First-principles data

HfZrO4 (C2/m), +1% biaxial strain in the (010) plane, other dimensions held
functional: PBE
m_e*: 0.93 m_e

GeSiN2O (P21, monoclinic), +1.5% biaxial strain parallel to (100)
functional: PBE
m_e*: 0.41 m_e

Cs2PbCdCl6 (P4/mmm), +1% biaxial strain in the (001) plane, other dimensions held
functional: PBEsol
m_e*: 0.37 m_e

GeCO4 (P21, monoclinic)
functional: PBE+D3
m_e*: 0.61 m_e